ordered NbMo2.5W2.5 in P2/c, +1% biaxial strain parallel to (001) by r²SCAN => lattice parameter a 6.417 Å, lattice parameter b 6.430 Å, c 10.02 Å, volumetric mass density 13.45 g cm⁻³, average nearest-neighbor distance 2.745 Å, shortest Mo–neighbor distance in the first coordination shell 2.716 Å
Al2Ni3PdTa2 in P3m1 by r2SCAN-L (remark: doubtful: the average over energy may be far from the value at the Fermi level itself, and can even change the other way) => DOS near E_F (about ±0.2 eV) 0.531 states/eV per atom
GaAl4P3As2 in Cm by evGW0@r2SCAN => calculated E_gap 1.92 eV
CoSc2Mg in P4/mmm by r2SCAN+SOC => magnetic moment per atom 0.26 μB per atom
Mg4PtCu3 in P4/mmm by GGA-PBEsol => bulk modulus B_0 89 GPa
Ti5Co4W in P4/mmm by SevenNet-0 (machine-learned potential) (remark: without LO-TO splitting) => highest phonon wavenumber at q = 0 (without LO–TO splitting) 244 1/cm
BiYTl2S4 in P2/m by r²SCAN => formation energy per atom -1.12 eV atom⁻¹
UV2 in Fd-3m, +1.5% uniaxial strain along [001] by r²SCAN => atomic volume 16.1 Å³/atom